Simulation summary

crystal	space group	functional	remark	formation energy [eV per atom]
Ge1 Ni2 Pd1 Si2	P4mm	MACE-MPA-0 (machine-learned potential)	-	-0.31
Mg4ZnCd3Ga4	P-43m	DFT (r2SCAN)	-	0.00
Ba8Sb3As	Amm2	rVV10	doubtful: it includes the strain energy of another functional's geometry	-0.88
Ge1 Si1 Ta1	P3$_2$12	RPA@r2SCAN	-	-0.32